Relaxed structures from a DFT study of these cases:
- a Si dangling bond (backed by three C) with N in place of the Si near the interface of nitrided SiO2 on the polar faces of 4H-SiC
- a Si dangling bond (backed by three C) near the interface of nitrided SiO2 on the polar faces of 4H-SiC

They can include metastable forms and reference structures, such as a clean host or a free molecule. Learned potentials proposed many of the starting structures, and made any amorphous part.

A periodic cell (C83H2N14O62Si121, charge -1, net moment 1 μB), relaxed in HSE06:
282
Lattice="11.0972 0 0 -0.4268 11.089 0 -0.4669 -0.38 26.8402" pbc="T T T"
C 7.993 0.703 0.56
C 2.035 2.064 0.729
C 3.291 7.293 0.704
C 0.207 7.946 0.693
C 10.134 2.941 0.819
C 6.338 6.52 0.764
N 5.011 1.38 0.946
C 1.218 5.061 0.883
N 8.377 8.789 0.908
N 5.409 9.568 0.889
N 10.549 10.972 0.918
N 7.099 3.611 0.991
N 4.198 4.287 0.994
N 9.251 5.826 1.027
N 2.454 10.251 0.961
Si 9.735 1.135 1.33
Si 5.029 7.857 1.307
Si 1.995 8.552 1.35
Si 10.05 9.289 1.317
Si 7.107 10.009 1.278
Si 1.582 0.326 1.381
Si 6.686 1.905 1.372
Si 3.764 2.591 1.386
Si 0.77 3.335 1.446
Si 2.949 5.519 1.446
Si 8.049 7.079 1.423
Si 4.143 10.76 1.387
Si 8.779 4.139 1.455
Si 5.846 4.78 1.457
Si -0.158 6.252 1.487
C 9.688 1.136 3.227
C 4.996 7.776 3.213
C 1.995 8.499 3.241
C 10.13 9.241 3.222
C 7.133 10.033 3.198
C 1.582 0.381 3.263
C 6.715 1.859 3.256
C 3.716 2.594 3.273
C 0.75 3.337 3.307
C 8.835 4.091 3.314
C 5.859 4.832 3.316
C 2.885 5.568 3.308
C -0.117 6.291 3.332
C 7.981 7.06 3.291
C 4.145 10.736 3.266
Si 6.28 0.143 3.894
Si 3.291 0.872 3.909
Si 0.305 1.607 3.9
Si 8.411 2.355 3.905
Si 5.43 3.092 3.912
Si 2.458 3.832 3.929
Si 10.551 4.564 3.939
Si 7.56 5.332 3.937
Si 4.586 6.066 3.921
Si 1.594 6.79 3.925
Si 9.693 7.541 3.92
Si 6.702 8.301 3.875
Si 3.712 9.009 3.88
Si 0.726 9.741 3.889
Si 8.842 10.489 3.861
C 6.28 0.14 5.786
C 3.294 0.875 5.795
C 0.306 1.611 5.784
C 8.416 2.354 5.79
C 5.435 3.095 5.791
C 2.452 3.838 5.806
C 10.553 4.572 5.811
C 7.56 5.328 5.809
C 4.583 6.067 5.8
C 1.59 6.794 5.808
C 9.691 7.541 5.799
C 6.698 8.287 5.774
C 3.713 9.007 5.779
C 0.731 9.738 5.78
C 8.841 10.483 5.759
Si 1.586 0.372 6.41
Si 9.696 1.113 6.401
Si 6.709 1.863 6.423
Si 3.732 2.602 6.421
Si 0.74 3.338 6.42
Si 8.836 4.088 6.417
Si 5.854 4.824 6.427
Si 2.88 5.567 6.427
Si -0.126 6.309 6.423
Si 7.982 7.054 6.426
Si 4.998 7.789 6.425
Si 2.012 8.516 6.435
Si 10.121 9.261 6.423
Si 7.133 10.002 6.415
Si 4.146 10.731 6.424
C 1.59 0.366 8.283
C 9.698 1.111 8.268
C 6.707 1.868 8.3
C 3.737 2.604 8.293
C 0.741 3.343 8.293
C 8.829 4.096 8.283
C 5.848 4.82 8.304
C 2.882 5.567 8.299
C -0.133 6.316 8.294
C 7.983 7.052 8.307
C 4.997 7.784 8.305
C 2.012 8.514 8.326
C 10.124 9.264 8.308
C 7.134 10.002 8.296
C 4.146 10.728 8.312
Si -0.114 -0.101 8.943
Si 7.993 0.64 8.934
Si 5.003 1.366 8.947
Si 2.038 2.081 8.893
Si 10.095 2.844 8.871
Si 7.133 3.595 8.94
Si 1.165 5.104 8.898
Si 9.264 5.815 8.945
Si 6.273 6.546 8.933
Si 8.413 8.78 8.949
Si 4.146 4.328 8.954
Si 3.299 7.284 8.967
Si 0.298 8.028 8.964
Si 5.433 9.5 8.956
Si 2.438 10.238 8.965
C 2.046 2.069 10.748
C 10.089 2.847 10.713
C -0.106 -0.093 10.84
C 7.998 0.651 10.801
C 4.998 1.363 10.835
C 7.138 3.599 10.825
C 1.162 5.121 10.753
C 9.259 5.817 10.846
C 6.269 6.53 10.805
C 8.414 8.785 10.827
C 5.432 9.484 10.841
C 4.143 4.324 10.855
C 3.298 7.272 10.87
C 0.29 8.025 10.866
C 2.434 10.23 10.869
Si 0.734 3.343 11.145
Si 9.708 1.152 11.442
Si 6.711 1.87 11.446
Si 8.862 4.072 11.442
Si 7.95 7.064 11.435
Si 1.593 0.393 11.508
Si 3.707 2.593 11.466
Si 5.863 4.816 11.476
Si 2.846 5.545 11.493
Si -0.134 6.291 11.499
Si 5.026 7.748 11.492
Si 2.006 8.494 11.496
Si 10.113 9.282 11.48
Si 7.135 10.019 11.497
Si 4.16 10.715 11.472
C 0.74 3.344 12.866
C 9.754 1.195 13.336
C 6.68 1.898 13.309
C 7.777 7.084 13.303
C 7.164 10.133 13.289
C 3.683 2.598 13.371
C 8.895 4.059 13.353
C 5.886 4.798 13.386
C 2.814 5.506 13.424
C -0.189 6.279 13.443
C 5.175 7.647 13.415
C 2.038 8.467 13.379
C 10.113 9.315 13.379
C 4.169 10.695 13.356
C 1.6 0.411 13.488
Si 6.313 0.134 13.924
Si 0.364 1.849 13.884
Si 8.408 2.357 13.915
Si 2.214 3.737 13.882
Si -0.384 4.393 13.889
Si 7.625 5.318 13.921
Si 3.816 8.944 13.947
Si 8.781 10.567 13.924
Si 3.353 0.862 13.999
Si 5.42 3.107 13.979
Si 9.54 7.629 13.954
N 6.583 7.747 13.956
Si 4.564 5.936 14.052
Si 1.542 6.736 14.07
Si 0.736 9.726 14.053
C 0.737 3.31 15.175
O 7.944 5.448 15.531
O 3.655 0.951 15.625
O 8.391 2.199 15.557
O 3.527 8.898 15.561
O 8.598 10.762 15.579
N 6.323 0.407 15.681
N 5.374 3.09 15.747
O 4.534 5.647 15.693
N 9.463 7.8 15.674
N 0.749 9.412 15.8
N 1.621 6.785 15.853
Si 7.943 0.751 16.169
Si 5.079 1.446 16.273
H 0.72 3.281 16.263
Si 2.144 8.421 16.261
Si 8.963 6.333 16.415
Si 5.01 4.475 16.722
O 10.338 5.457 16.683
Si -0.623 8.782 16.675
Si 0.589 6.262 17.157
O 6.111 5.16 17.715
O 0.01 7.684 17.709
O 7.934 0.87 17.758
O 3.925 3.915 17.838
O 8.213 6.755 17.756
O 2.572 8.418 17.802
O 9.81 9.712 17.824
O 4.91 1.501 17.896
Si 6.864 6.335 18.515
O 1.133 5.659 18.593
Si 4.002 2.565 18.735
O 5.946 7.657 18.703
O 0.256 0.687 18.862
O 2.515 1.977 18.951
Si 7.62 0.366 19.241
Si 10.009 10.48 19.217
Si 2.449 8.852 19.329
O 6.02 10.331 19.293
O 2.039 10.415 19.356
Si 1.714 0.743 19.565
Si 5.518 8.838 19.722
O 8.557 10.805 19.773
O 7.425 5.803 19.933
Si 0.666 6.379 20.006
O 3.928 8.786 19.967
O 7.41 1.701 20.129
O 10.129 6.205 20.12
O 1.415 7.838 20.074
O 4.611 2.76 20.216
O -0.383 9.834 20.572
Si 8.793 5.498 20.736
O 8.916 3.869 20.834
O 6.19 8.475 21.14
O 1.439 0.871 21.173
Si 7.91 2.688 21.316
O 1.177 5.675 21.384
Si 5.123 2.595 21.73
Si 0.212 10.696 21.83
O 6.54 3.368 21.874
O 5.441 1.064 22.175
O 8.567 6.081 22.219
O 7.625 10.404 22.167
O 8.633 1.83 22.49
Si 6.614 9.202 22.496
O 10.533 0.079 22.776
O 3.995 3.111 22.75
O 1.256 9.929 22.808
Si 8.973 0.332 23.001
Si 1.288 5.78 22.986
O 5.347 9.814 23.282
O 7.343 8.132 23.414
O 1.843 4.368 23.509
Si 7.734 6.584 23.483
O 2.332 6.916 23.456
Si 5.296 0.235 23.555
O 6.401 5.69 23.687
O -0.091 6.107 23.751
O 3.736 0.208 23.891
Si 3.187 3.661 24.023
Si 2.036 10.363 24.165
O 8.623 0.02 24.569
O 4.579 7.313 24.671
O 6.148 0.872 24.796
O 4.192 4.683 24.77
Si 5.289 5.863 24.833
O 8.644 6.532 24.799
Si 2.986 7.521 24.793
O 2.554 9.052 24.928
O 1.518 0.144 25.135
O 2.643 2.547 25.062
Si 10.127 6.048 25.108
O -0.046 2.17 25.231
O 8.283 2.365 25.366
Si 7.611 0.866 25.526
O 9.98 4.471 25.487
Si 1.432 1.662 25.694
Si 9.741 2.913 25.845
O 2.549 6.717 26.139
O -0.298 7.141 26.139
O 6.097 5.88 26.222
H 0.791 4.687 26.634

A periodic cell (C83H2N14O62Si121, charge -2), relaxed in HSE06:
282
Lattice="11.0972 0 0 -0.4268 11.089 0 -0.4669 -0.38 26.8402" pbc="T T T"
C 7.994 0.706 0.558
C 2.035 2.067 0.727
C 3.291 7.296 0.705
C 0.207 7.949 0.692
C 10.134 2.944 0.818
C 6.338 6.523 0.764
N 5.011 1.383 0.944
C 1.218 5.065 0.881
N 8.378 8.791 0.906
N 5.409 9.571 0.888
N 10.549 10.975 0.915
N 7.099 3.614 0.989
N 4.198 4.29 0.992
N 9.251 5.829 1.024
N 2.454 10.254 0.959
Si 9.735 1.138 1.333
Si 5.029 7.86 1.311
Si 10.05 9.292 1.32
Si 7.107 10.012 1.281
Si 1.582 0.329 1.383
Si 6.686 1.908 1.373
Si 3.765 2.595 1.389
Si 0.77 3.338 1.447
Si 2.949 5.522 1.448
Si 8.049 7.082 1.425
Si 1.995 8.555 1.352
Si 4.143 10.763 1.39
Si 8.779 4.142 1.457
Si 5.846 4.784 1.459
Si -0.158 6.255 1.489
C 9.688 1.14 3.226
C 4.996 7.78 3.213
C 1.995 8.502 3.24
C 10.13 9.244 3.221
C 7.133 10.036 3.197
C 1.583 0.385 3.262
C 6.715 1.862 3.254
C 3.716 2.597 3.272
C 0.751 3.34 3.305
C 8.835 4.094 3.313
C 5.859 4.835 3.314
C 2.885 5.571 3.308
C -0.116 6.294 3.331
C 7.981 7.063 3.29
C 4.145 10.739 3.264
Si 6.28 0.146 3.897
Si 3.291 0.875 3.912
Si 0.305 1.611 3.904
Si 8.412 2.359 3.909
Si 5.43 3.096 3.915
Si 2.458 3.836 3.933
Si 10.551 4.568 3.942
Si 7.56 5.335 3.941
Si 4.586 6.07 3.926
Si 1.594 6.793 3.929
Si 9.692 7.545 3.924
Si 6.702 8.304 3.88
Si 3.712 9.012 3.885
Si 0.726 9.744 3.893
Si 8.843 10.493 3.865
C 6.279 0.144 5.784
C 3.294 0.879 5.794
C 0.307 1.614 5.782
C 8.416 2.358 5.789
C 5.434 3.099 5.79
C 2.452 3.842 5.805
C 10.553 4.576 5.81
C 7.56 5.331 5.809
C 4.583 6.071 5.8
C 1.59 6.798 5.808
C 9.691 7.544 5.798
C 6.698 8.29 5.773
C 3.713 9.01 5.779
C 0.732 9.742 5.779
C 8.842 10.487 5.757
Si 1.586 0.376 6.415
Si 9.696 1.117 6.406
Si 6.709 1.867 6.428
Si 3.732 2.606 6.427
Si 0.74 3.343 6.426
Si 8.836 4.093 6.424
Si 5.854 4.828 6.435
Si 2.88 5.572 6.434
Si -0.126 6.312 6.431
Si 7.982 7.058 6.434
Si 4.998 7.792 6.433
Si 2.013 8.519 6.443
Si 10.122 9.265 6.429
Si 7.134 10.006 6.42
Si 4.146 10.735 6.43
C 1.589 0.369 8.283
C 9.7 1.115 8.267
C 6.706 1.872 8.297
C 3.736 2.608 8.291
C 0.74 3.347 8.293
C 8.83 4.101 8.282
C 5.848 4.824 8.306
C 2.881 5.573 8.3
C -0.133 6.319 8.295
C 7.983 7.055 8.307
C 4.998 7.788 8.306
C 2.014 8.517 8.328
C 10.125 9.268 8.307
C 7.134 10.007 8.292
C 4.146 10.732 8.311
Si -0.114 -0.098 8.95
Si 7.993 0.645 8.938
Si 2.037 2.084 8.899
Si 10.094 2.848 8.88
Si 7.134 3.598 8.947
Si 1.166 5.108 8.908
Si 6.274 6.552 8.946
Si 5.003 1.37 8.953
Si 4.143 4.332 8.961
Si 9.263 5.819 8.958
Si 3.301 7.288 8.981
Si 0.298 8.032 8.973
Si 8.413 8.784 8.956
Si 5.435 9.504 8.965
Si 2.439 10.241 8.973
C 2.044 2.07 10.748
C 10.085 2.853 10.716
C -0.107 -0.09 10.84
C 7.999 0.656 10.794
C 4.997 1.365 10.835
C 7.139 3.601 10.821
C 1.163 5.124 10.757
C 6.269 6.531 10.809
C 8.414 8.787 10.822
C 5.435 9.486 10.839
C 4.137 4.326 10.851
C 9.259 5.822 10.851
C 3.3 7.275 10.878
C 0.291 8.029 10.868
C 2.435 10.233 10.871
Si 0.731 3.346 11.151
Si 9.705 1.156 11.449
Si 1.593 0.394 11.513
Si 6.713 1.872 11.451
Si 3.706 2.596 11.471
Si 8.856 4.08 11.466
Si 5.86 4.812 11.479
Si 2.848 5.547 11.512
Si -0.137 6.293 11.508
Si 7.946 7.068 11.463
Si 5.033 7.749 11.524
Si 2.008 8.495 11.505
Si 10.108 9.283 11.487
Si 7.137 10.021 11.509
Si 4.165 10.714 11.478
C 0.734 3.343 12.869
C 9.757 1.195 13.34
C 6.677 1.895 13.31
C 7.787 7.072 13.308
C 7.172 10.145 13.282
C 3.674 2.594 13.371
C 8.879 4.06 13.367
C 5.868 4.764 13.355
C 2.812 5.495 13.436
C -0.188 6.28 13.445
C 5.165 7.618 13.424
C 2.041 8.467 13.384
C 10.117 9.319 13.38
C 4.17 10.698 13.357
C 1.601 0.411 13.488
Si 6.324 0.126 13.912
Si 0.359 1.849 13.884
Si 8.407 2.364 13.915
Si 2.206 3.741 13.883
Si -0.402 4.391 13.886
Si 7.565 5.363 13.928
Si 9.525 7.632 13.941
Si 3.839 8.935 13.941
Si 8.774 10.566 13.914
Si 3.353 0.86 13.995
Si 5.414 3.1 13.963
Si 4.604 5.944 14.04
Si 0.736 9.725 14.049
Si 1.547 6.727 14.065
N 6.519 7.396 14.094
C 0.731 3.307 15.175
O 7.97 5.409 15.535
O 3.655 0.947 15.625
O 8.391 2.194 15.559
O 3.533 8.903 15.559
O 8.606 10.757 15.579
N 6.326 0.398 15.679
N 5.375 3.082 15.739
O 4.52 5.632 15.685
N 9.472 7.79 15.671
N 0.75 9.417 15.803
N 1.623 6.789 15.854
Si 7.945 0.743 16.157
Si 2.149 8.425 16.247
Si 5.084 1.44 16.26
H 0.713 3.277 16.263
Si 8.966 6.32 16.4
Si 5.009 4.471 16.703
O 10.345 5.455 16.699
Si -0.621 8.774 16.666
Si 0.593 6.268 17.152
O 6.106 5.151 17.713
O 0.015 7.688 17.716
O 7.941 0.863 17.752
O 3.927 3.911 17.833
O 8.222 6.745 17.752
O 2.573 8.426 17.796
O 9.806 9.704 17.823
O 4.914 1.493 17.891
Si 6.868 6.328 18.494
O 1.14 5.664 18.594
Si 4.007 2.561 18.72
O 5.953 7.654 18.699
O 0.261 0.681 18.858
O 2.519 1.977 18.954
Si 7.627 0.365 19.23
Si 10.01 10.475 19.208
Si 2.454 8.853 19.32
O 6.029 10.327 19.298
O 2.048 10.416 19.37
Si 1.718 0.743 19.561
Si 5.523 8.832 19.712
O 8.991 -0.276 19.777
O 7.423 5.802 19.924
Si 0.668 6.387 19.995
O 3.933 8.783 19.963
O 7.411 1.699 20.125
O 10.13 6.211 20.122
O 1.423 7.842 20.078
O 4.612 2.756 20.209
O -0.383 9.832 20.569
Si 8.791 5.502 20.723
O 8.917 3.872 20.831
O 6.189 8.47 21.138
O 1.434 0.875 21.17
Si 7.912 2.688 21.306
O 1.175 5.681 21.38
Si 5.125 2.594 21.719
Si 0.211 10.697 21.822
O 6.542 3.366 21.871
O 5.442 1.064 22.172
O 8.563 6.082 22.212
O 7.624 10.402 22.168
O 8.634 1.831 22.484
Si 6.611 9.2 22.49
O 3.999 3.11 22.746
O 10.533 0.076 22.774
O 1.256 9.934 22.805
Si 8.973 0.333 22.996
Si 1.287 5.783 22.978
O 5.346 9.814 23.28
O 7.339 8.132 23.413
O 1.846 4.371 23.5
Si 7.734 6.583 23.476
O 2.329 6.919 23.455
Si 5.297 0.236 23.55
O 6.401 5.689 23.687
O -0.09 6.106 23.751
O 3.738 0.21 23.889
Si 3.188 3.662 24.015
Si 2.036 10.367 24.16
O 8.624 0.023 24.565
O 4.578 7.315 24.663
O 6.15 0.873 24.793
O 4.192 4.685 24.765
Si 5.288 5.865 24.831
O 8.645 6.533 24.792
Si 2.985 7.524 24.791
O 2.554 9.055 24.923
O 1.519 0.148 25.131
O 2.641 2.55 25.055
Si 10.127 6.05 25.106
O -0.045 2.173 25.23
O 8.284 2.366 25.364
Si 7.612 0.867 25.525
O 9.978 4.473 25.483
Si 1.433 1.666 25.694
Si 9.741 2.915 25.846
O 2.552 6.721 26.138
O -0.3 7.144 26.136
O 6.093 5.886 26.22
H 0.791 4.692 26.633
